{"compound": "Zn2Fe2O5", "space_group": "P63/mmc", "method": "r²SCAN+U", "formation energy [eV per atom]": -1.57}
{"compound": "BaAl2Se4", "space_group": "Cccm", "method": "HSEsol", "formation energy [eV per atom]": -1.50}
{"compound": "LiAgO2", "space_group": "C2/m", "method": "PBEsol", "formation energy [eV per atom]": -0.81}
{"compound": "Na2Fe2F13", "space_group": "P-1", "method": "r²SCAN", "formation energy [eV per atom]": -2.15}
{"compound": "Sc3AlHf3O12", "space_group": "R3", "method": "PBE", "formation energy [eV per atom]": -3.41}
{"compound": "LuRhPtSnSi", "space_group": "P4/nmm", "method": "r²SCAN", "formation energy [eV per atom]": -0.99}
{"compound": "MnP2O7", "space_group": "C2/m", "method": "r²SCAN+U", "formation energy [eV per atom]": -2.16}
{"compound": "NaNiMnO4", "space_group": "P21/m", "method": "r²SCAN+rVV10", "formation energy [eV per atom]": -1.77}
{"compound": "Hf3Ta3Pt7Sn7", "space_group": "R3", "method": "PBE", "formation energy [eV per atom]": -0.66}
{"compound": "BaZnSe2", "space_group": "P3121", "method": "r²SCAN", "formation energy [eV per atom]": -1.56}
{"compound": "BaC2O4·H2O", "space_group": "C2/m", "method": "r²SCAN+rVV10", "formation energy [eV per atom]": -1.74}
{"compound": "RbFe(SeO3)(SeO4)", "space_group": "R-3m", "method": "r²SCAN+U", "formation energy [eV per atom]": -1.31}
{"compound": "PbCoF6", "space_group": "R-3", "method": "PBEsol", "formation energy [eV per atom]": -1.93}
{"compound": "P2S6Br2", "space_group": "Aea2", "method": "r²SCAN+D4", "formation energy [eV per atom]": -0.19}
{"compound": "Li4Mo3O8", "space_group": "R3m", "method": "PBE", "formation energy [eV per atom]": -2.03}
{"compound": "LiAgCrO4", "space_group": "I-4", "method": "PBE", "formation energy [eV per atom]": -1.57}
{"compound": "Li2PtAs", "space_group": "F-43m", "method": "r²SCAN", "formation energy [eV per atom]": -0.70}
{"compound": "Y2ZnTlBi", "space_group": "R3m", "method": "r²SCAN", "formation energy [eV per atom]": -0.62}
{"compound": "Sc3Ni", "space_group": "P6322", "method": "PBE", "formation energy [eV per atom]": -0.10}
{"compound": "NaAcS2", "space_group": "P63/mmc", "method": "HSEsol", "formation energy [eV per atom]": -1.98}
{"compound": "CrF2", "space_group": "P-1", "method": "r²SCAN", "formation energy [eV per atom]": -2.70, "measured": "CrF2 (P21/c): formation enthalpy = -762 kJ/mol (298 K)"}
{"compound": "KBi2", "space_group": "P63/mmc", "method": "r²SCAN", "formation energy [eV per atom]": -0.32}
{"compound": "RbKAuAs", "space_group": "P21/m", "method": "r²SCAN+rVV10", "formation energy [eV per atom]": -0.59}
{"compound": "Ba2WMoO6", "space_group": "I4/mmm", "method": "r²SCAN+U", "formation energy [eV per atom]": -2.69}